Computed values

| Formula | Case | Method | Remark | Bader charge on the reacting O atom in the transition state [e] | Bader charge on the reacting H atom in the transition state [e] | Bader charge on the reacting Ga atom in the transition state [e] | Bader charge on the reacting C atom in the transition state [e] |
|---|---|---|---|---|---|---|---|
| α-cristobalite SiO2(101) with 4.9 single silanols per nm² | reaction Ta-O-H* + GaMe3 → Ta-O-GaMe2* + CH4 (next cycle's ligand exchange; following O-H* + TaCl5 → O-TaCl4* + HCl and then O-TaCl4* + H2O → O-TaCl3(OH)* + HCl and then O-TaCl3(OH)* + H2O → O-TaCl2(OH)2* + HCl and then O-TaCl2(OH)2* + H2O → O-TaCl(OH)3* + HCl and then O-TaCl(OH)3* + H2O → O-Ta(OH)4* + HCl; the grafted Ta is bonded to one O and one OH of the surface), 1.63 nm² cell | r2SCAN+rVV10 | other bonds change too; charges from the smooth valence density | -1.29 | 0.50 | 1.41 | -0.41 |